KN₃ (11-23) surface (R-3m) by r2SCAN+rVV10 -> specific surface energy 0.24 J m-2
CaPtAlSi₂ (100) surface (I4mm) by r2SCAN -> specific surface energy 1.00 J m-2